First-principles data

[PET-OMat-S (machine-learned potential)] Al2PtNi (space group Fm-3m): softest optical mode frequency at q = 0 (negative if unstable) = 112.5 cm^-1